Calculated properties

| Crystal | Symmetry | System | Theory | Remark | Result | observed |
|---|---|---|---|---|---|---|
| yttrium nickel borocarbide | I4/mmm, #139 | under biaxial strain of -2.4% in the (100) plane | r2SCAN | - | cell length c 10.16 Å; volumetric mass density 6.345 g/cm^3; average nearest-neighbour interatomic distance 1.831 Å; distance from yttrium to the closest atom in its first coordination shell 2.487 Å; distance from Y to its farthest first-shell neighbor 2.487 Å; ε_zz (z normal to the (100) plane) 2.295 % | unstrained YNi2B2C (I4/mmm): c = 10.534 Å (298 K) |
| B6P2AsSb3 | P3m1 | -0.8% biaxial strain in the (10-10) plane | r2SCAN | - | cell length c 17.19 Å; volumetric mass density 5.243 g/cm^3; average nearest-neighbour interatomic distance 2.070 Å; distance from boron to the closest atom in its first coordination shell 1.944 Å; distance from B to its farthest first-shell neighbor 2.281 Å; ε_zz (z normal to the (10-10) plane) 0.220 % | - |
| ZrNiCuSi2 | I-4m2, #119 | under uniaxial strain of +2.4% in the [100] direction | r2SCAN | - | cell length c 9.837 Å; volumetric mass density 6.392 g/cm^3; average nearest-neighbour interatomic distance 2.411 Å; distance from silicon to the closest atom in its first coordination shell 2.284 Å; distance from Si to its farthest first-shell neighbor 2.311 Å; mean transverse strain ε_trans -0.649 % | - |
| tin monosulfide | P3m1, #156 | under biaxial strain of -0.75% in the (0001) plane | r2SCAN+rVV10 | doubtful: two programs disagree under rev-vdW-DF2 | cell length c 4.575 Å | - |